DFT results

[r2SCAN] In1 La1 N1 Y2 in P4/mmm: electrons per atom (filled shells, La 5d) = 2.1, band centre from the Fermi level (filled shells, La 5d) = -2.17 eV, electrons per atom (filled shells, La 4f) = 0.2, band centre from the Fermi level (filled shells, La 4f) = -2.33 eV, electrons per atom (filled shells, Y 4d) = 1.8, band centre from the Fermi level (filled shells, Y 4d) = -2.08 eV
[r2SCAN] BaV₂O₆ (barium metavanadate) in P2₁/c: field gradient Vzz (Ba) = 17.5 ×10²¹ V/m², field gradient's asymmetry (Ba) = 0.74, quadrupole coupling size (Ba) = 99.8 MHz, highest NQR line (Ba) = 54.2 MHz, field gradient Vzz (V) = 4.28 ×10²¹ V/m², field gradient's asymmetry (V) = 0.30
[r2SCAN+U] BiCoF6 in P-1: electrons per atom (filled shells, Bi 6s) = 1.9, band centre from the valence band top (filled shells, Bi 6s) = -7.11 eV, electrons per atom (filled shells, Bi 6p) = 0.9, band centre from the valence band top (filled shells, Bi 6p) = -4.15 eV, electrons per atom (filled shells, Co 3d) = 6.6, band centre from the valence band top (filled shells, Co 3d) = -5.00 eV
[r2SCAN] In2 Mg1 Pd3 in P3̄m1: states at the Fermi level = 0.33 per eV per atom
[r2SCAN] Ni9 Sr2 Y1 in R3̄m: magnetisation = 0.17 T, spin polarisation at Fermi level = -46 %
[r2SCAN+rVV10] Ba2 Bi1 In1 Te5 in Cmc2₁: quadrupole coupling size (In) = 110 MHz, highest NQR line (In) = 16.9 MHz
[r2SCAN+rVV10] BiCmTe₃ in R3m: hole mass (in the ab plane) = 0.59 m_e, hole mass (along c) = 0.98 m_e
[r2SCAN+rVV10] CsRbCuAs in Ama2: distance to the next valence band = 0.45 eV